Simulation summary

[DFT-r2SCAN] Pt7Rh2 (P-31m), neutral missing Rh atom (VRh), Rh-rich environment, 27 atoms per supercell: formation energy E_f = 0.9 eV
[vdW-DF-C09] AlZn3Cu4Ca2 (P-4m2), neutral Cu-on-Zn antisite defect (CuZn) (5-fold site), 30-atom cell, μi = μi(pure element) (remark: doubtful: it includes the strain energy of another functional's geometry): formation energy E_f = 0.5 eV
[DFT-r2SCAN] Ta3Sc2C4 (C2/m), neutral missing Ta atom (VTa) (5-fold site), 27-atom cell, μi = μi(pure element): formation energy E_f = 5.5 eV
[MACE-MPA-0 (machine-learned potential)] ordered HgS0.5Se0.5 (I-42d), neutral missing S atom (VS), 32-atom cell, μi = μi(pure element): formation energy E_f = 1.9 eV
[DFT-HSE06] Ti5HfN6 (P4/mmm), neutral missing N atom (VN) (site 3 of 4), 48-atom cell, μi = μi(pure element) (remark: doubtful: it includes the strain energy of another functional's geometry): formation energy E_f = 2.7 eV
[DFT-HSE06] Zn4Mg2S3Se3 (Pm), neutral missing Se atom (VSe) (site 2 of 3), 24-atom cell, μi = μi(pure element): formation energy E_f = 4.0 eV
[OFR2] Ga5InAsSb5 (P2), neutral missing Ga atom (VGa) (site 1 of 3), 24-atom cell, μi = μi(pure element) (remark: doubtful: it includes the strain energy of another functional's geometry): formation energy E_f = 2.1 eV
[DFT-PBEsol] NiY6Sb2 (P-62m), neutral missing Y atom (VY) (11-fold site), 27-atom cell, μi = μi(pure element): formation energy E_f = 2.0 eV
[DFT-PBEsol] AlGa2NP2 (Cm), neutral Ga-on-Al antisite defect (GaAl) (next to 1 N), 36-atom cell, μi = μi(pure element): formation energy E_f = 0.4 eV
[r2SCAN+D4] Al4Ga2As3Sb3 (P3m1), neutral Ga-on-As antisite defect (GaAs) (next to 1 Al and 3 Ga), 48-atom cell, μi = μi(pure element): formation energy E_f = 2.3 eV
[PET-OMat-S (machine-learned potential)] MgZr2Ti (P4/mmm), neutral Ti interstitial, 36-atom cell, from the pure elements: formation energy E_f = 2.0 eV
[DFT (LDA)] ordered K1.5Na0.5ZnSn (Pm), neutral missing K atom (VK) (site 3 of 3), 32-atom cell, μi = μi(pure element) (remark: doubtful: it includes the strain energy of another functional's geometry): formation energy E_f = 1.2 eV
[DFT-HSE06] Mg3Hf2TaN6 (C2/m), neutral Mg vacancy (site 1 of 2), 36-atom cell, from the pure elements (remark: doubtful: it includes the strain energy of another functional's geometry): formation energy E_f = 1.4 eV
[AM05] Mn2FePt2Ni7 (Cmmm), neutral Fe-on-Pt antisite, 24-atom cell, from the pure elements (remark: doubtful: it includes the strain energy of another functional's geometry): formation energy E_f = 1.0 eV
[optB88-vdW] SnHfS4 (P3m1), neutral missing S atom (VS) (site 4 of 8), 48-atom cell, μi = μi(pure element) (remark: doubtful: it includes the strain energy of another functional's geometry): formation energy E_f = 1.5 eV
[DFT-r2SCAN] YLi2RbCl6 (R-3), neutral missing Cl atom (VCl), 40-atom cell, μi = μi(pure element): formation energy E_f = 4.8 eV